DFT results

PbPtYLi [F-43m, cubic], (210) slab
functional: r²SCAN
surface energy: 0.99 J/m2

RhPtGe [Pnma], (012) surface
functional: r²SCAN
surface energy: 1.59 J/m2

AlSc5CsTe2 [P4/mmm, tetragonal], (001) slab, different surface termination
functional: GGA-PBE
surface energy: 0.38 J/m2

Zr12P13Se11 [Pmm2], (001) surface
functional: r2SCAN+rVV10
surface energy: 0.41 J/m2

Pd5Sr [P6/mmm, hexagonal], (30-31) slab
functional: r²SCAN
surface energy: 1.37 J/m2

TaTc [Pm-3m], (211) surface
functional: GGA-PBE
surface energy: 3.13 J/m2

Ta5TiS [P4/nmm, tetragonal], (001) slab
functional: r2SCAN+rVV10
surface energy: 0.31 J/m2

LaCaSi [P6_3/mmc, hexagonal], (0001) slab
functional: r²SCAN
surface energy: 0.76 J/m2

CsCl-type MgTm, (210) slab
functional: r²SCAN
surface energy: 1.16 J/m2

Ru2BaP2 [I4/mmm, tetragonal], (001) slab, different surface termination
functional: GGA-PBE
surface energy: 0.90 J/m2

Mg2Au [Pnma], (102) surface
functional: r²SCAN
surface energy: 0.93 J/m2

Sc8CuK7Cl16F16 [Fmm2, orthorhombic], (100) slab
functional: r²SCAN
surface energy: 0.39 J/m2